compound & symmetry & system & method & result \\
\hline
wurtzstannite Cu2ZnSnS4 & - & Sn 3d core-level photoemission, reference: white tin, in space group 141 & DFT (r2SCAN) & binding energy below the valence band edge 486.48 eV; XPS binding energy shift 1.58 eV; ΔBE (initial-state contribution) 0.88 eV; final-state screening contribution to the chemical shift 0.70 eV \\
ScSe2 & C2/m & - & DFT (r2SCAN) & calculated direct band gap 1.06 eV \\
Fe1 Mn1 Ni1 S3 & P21/m, no. 11 & - & r2SCAN+rVV10 & mean force-constant self-term for Ni 123 N/m; mean force-constant self-term for Mn 110 N/m; mean force-constant self-term for Fe 169 N/m; mean force-constant self-term for S 123 N/m \\
Ge1 Nb2 O6 & R3, no. 146 & - & DFT (r2SCAN) & ε(0) 41.7 \\
Al2GeO4 & Ama2 & - & DFT (r2SCAN) & maximum thickness-shear electromechanical coupling coefficient k² 13.2 %; largest effective e_31 of a substrate-clamped film 0.71 C m⁻²; maximum harvesting FOM (e_31,f)²/(ε_0ε_r) 6.8 GPa \\
ZrCuSiAs-type LaZnAsO & - & Zn 2p3/2 core-level photoemission & hybrid DFT (HSE06) & binding energy below the valence band edge 1019.00 eV \\
FeAl(BO3)2 & R-3 & - & r2SCAN+U & hull distance 5 meV atom⁻¹; density 3.93 g cm⁻³ \\
NbO-type WN & - & - & DFT (r2SCAN) & rms vibrational amplitude of tungsten along a single axis at T = 298 K 0.050 angstrom; rms vibrational amplitude of nitrogen along a single axis at T = 298 K 0.056 angstrom \\
Ag1 La1 Mo2 O8 & I-4, no. 82 & - & DFT (r2SCAN) & hull distance 0.0 meV atom⁻¹; atomisation energy per atom 5.75 eV atom⁻¹; density 5.63 g cm⁻³ \\
Ag1 In1 P2 Se6 & P-31c, no. 163 & - & r2SCAN and r2SCAN+rVV10 & ion-clamped dielectric constant 7.87; vibrational part of the static dielectric constant 5.05; optical index n 2.81; optical birefringence 0.559; below-gap reflectance 0.225; α_e 40.7 Å³ per formula unit \\
PON & I212121 & - & DFT (r2SCAN) & lattice vibrational free energy at 50 K 115 meV atom⁻¹; lattice vibrational free energy at 100 K 115 meV atom⁻¹; lattice vibrational free energy at 200 K 110 meV atom⁻¹; lattice vibrational free energy at 298 K 101 meV atom⁻¹; lattice vibrational free energy at 600 K 46 meV atom⁻¹; lattice vibrational free energy at 1000 K -74 meV atom⁻¹ \\
Cl6 Ho1 Na3 & P21/c, no. 14 & - & r2SCAN+rVV10 and r2SCAN & frequency of the strongest IR mode 232 1/cm; intensity of the strongest IR band 156 km/mol; total infrared absorption intensity 1492 km/mol; ω_LO,max 301 1/cm \\
Li1 O2 V1 & C2/m, no. 12 & 300 K & r2SCAN+U & κ_L 11 W/(m·K); κ_L (isotopically pure) 11 W/(m·K); phonon thermal conductivity for a grain size of 100 nm 8.7 W/(m·K); lattice contribution to the thermal diffusivity 3.1 mm²/s; C_V 3.52 MJ/(m³ K); mode-heat-capacity-weighted average anharmonic linewidth as a percentage of frequency 2.4 \\
CaMg2MnSe4 & I4/mmm & - & DFT (r2SCAN) & phonon cutoff frequency 287 1/cm; zone-center wavenumber ν_LO of the highest longitudinal mode 287 1/cm; ⟨ω_ph⟩ 147 1/cm; first-moment Debye temperature 282 K; largest gap in the phonon spectrum 0 1/cm; energy of zero-point lattice vibrations 27.4 meV atom⁻¹ \\
Nd3CuSiS7 & P63 & - & DFT (r2SCAN) & effective longitudinal optical phonon frequency 32 meV \\
Bi6 Pb1 Te10 & R-3m, no. 166 & 300 K & r2SCAN+rVV10 & percentage ratio of third-order to harmonic forces under classical thermal sampling 22; percent of heat-carrying phonon scattering due to four-phonon processes 9; tunnelling contribution as a percentage of thermal conductivity 19 \\